Σ11 (995)/(-3 -3 13)[1-10] asymmetric tilt grain boundary in fcc Ir; PBEsol + Landauer transport (remark: the same calculation in r2SCAN missed its lab check); RA product 0.519 fΩ m²; mean reflection coefficient for electrons arriving from the (995) grain 49.9 %; mean reflection coefficient for electrons arriving from the (-3 -3 13) grain 52.2 %; Landauer–Büttiker conductance per unit area 0.9834 ×10¹⁵ S/m²